[r2SCAN] HfZrTaS6, sheet, +3% biaxial strain in its plane: density of states within about 0.2 eV of the Fermi level = 0.395 states/eV per atom
[PBEsol] InNaO [P4/mmm], +2% biaxial strain in the (001) plane: volume = 17.2 Å³ per atom
[PBEsol] Ta2Nb2AsP3 [Cm, No. 8], under biaxial strain of +1.2% in the (010) plane: lattice constant a = 11.98 Å, lattice constant b = 3.304 Å, lattice constant c = 6.790 Å, density = 9.219 g/cm³, mean distance to the nearest neighbour = 2.533 Å, shortest distance from Nb to its first shell of neighbours = 2.530 Å
[HSE06@PBE] cubic perovskite KNbO3, under biaxial strain of -2% in the (001) plane: calculated band gap = 3.46 eV